DFT results

Compound  Space group  Theory  Maximum atom-resolved spin moment [μ_B]
rhombohedral F₆NiPt  R3̄, #148  PBEsol  1.597